DFT results

Q: What does DFT-PBEsol give for the (100) face of InGa₄P₂As₃ in I-4m2 (d_slab = 4.0 Å)?
A: The ionization potential is 5.2 eV.

Task: estimate the DFT-HSE06 result for Pd₆ZnIn₅ in C2/m.
Answer: near-Fermi-level density of states (DOS, window half-width ≈ 0.4 eV) 0.273 states/eV per atom

Task: estimate the HSEsol result for the (100) surface of Sc2MnRh3 in Cmmm (8.7 Å film).
Answer: theoretical energy gap 0.0 eV

Task: estimate the r2SCAN+rVV10 result for a Se-for-Cl substitution (Se_Cl) in Ba₄As₂ClI in P2/m (1 out of 4).
Answer: ΔE_sub 1.4 eV